First-principles data

ZrPdTe₄ (C2/m) by PBEsol → heat of formation -0.50 eV/atom
As₂Se₃ (arsenic selenide), 2D sheet by RPBE+D3 → ionization potential 5.07 eV
MoSeTe (R3m) by PBE+D3(BJ) → average electron effective mass 0.53 m0
ordered Ge₀.₂₅Si₀.₇₅ (P3m1), As incorporated on the Si sublattice (As_Si) (site 8 of 9), 1/36 substitution by PBE (remark: doubtful: the moment doesn't fit the electron count, so bands are partly filled on this k-mesh) → computed energy gap between occupied and unoccupied states 0.000 eV